tetragonal Ti-Mo-Al compound Ti4MoAl3 in P4/mmm, tetragonal, neutral Ti-site vacancy, 32-atom cell
functional: r2SCAN+D3(BJ)-ATM
DOS within ~0.4 eV of EF: 0.611 states/eV per atom

rhombohedral CrCl3, sheet, 1 layer
functional: rev-vdW-DF2
energy of cleavage: 0.22 J/m^2

tetragonal Sr-Pd-Au-Sn compound SrPdAuSn2 (100) surface in P4/nmm, tetragonal, 9.3 Å film
functional: DFT (r2SCAN)
average distance from each atom to its closest neighbor: 2.813 Å
geometric slab thickness excluding atomic radii: 7.778 Å
shortest interatomic distance: 2.639 Å

BaCuN in P42/mmc, Lu substituting for Ba, 1 in 8
functional: DFT-PBEsol
DOS within ~0.4 eV of EF: 0.221 states/eV per atom

V-Ru compound VRu, (110) film, about 13 Å thick
functional: vdW-DF-cx
work function φ: 4.80 eV

MgLa2Ir3Ge4 in P-4m2, In substituting for Mg, 1 in 4
functional: DFT (r2SCAN)
energy of substitution: 0.43 eV

monoclinic potassium europium palladium oxide (KEuPdO3) in C2/m, monoclinic
functional: DFT (r2SCAN)
largest single-site spin moment (m_max): 5.973 μB

trigonal Mg-Au-Zn-Al compound MgAu2ZnAl (11-20) surface in P3m1, trigonal, 4.4 Å film
functional: DFT (r2SCAN)
specific surface energy: 0.93 J/m^2

ZnTe in Pmmn, (010) surface, 13.2 Å film
functional: DFT (r2SCAN)
average distance from each atom to its closest neighbor: 2.619 Å
geometric slab thickness excluding atomic radii: 11.21 Å
shortest interatomic distance: 2.588 Å

monoclinic molybdenum vanadium telluride (MoVTe4) in Cm, monoclinic
functional: DFT (LDA)
DOS within ~0.2 eV of EF: 0.456 states/eV per atom

Ti3Pd4Al in Pmma, neutral Ti-on-Al antisite, 32-atom cell
functional: r2SCAN+rVV10
DOS within ~0.4 eV of EF: 0.789 states/eV per atom
spin polarization near the Fermi level: 22.66 %
total spin moment ms of the cell: 11.17 μB
largest single-site spin moment (m_max): 1.000 μB

Cd2HgSSe2 in P3m1, (11-20) surface, 6.4 Å film
functional: DFT (r2SCAN)
CBM depth below vacuum: 4.21 eV